DFT results

crystal; space group; theory; elastic constant (C46) [GPa]
MgCu2SiSe2S2; C2; r²SCAN; 0.8
Ca2YNbO6; P21/c; r²SCAN; 6.8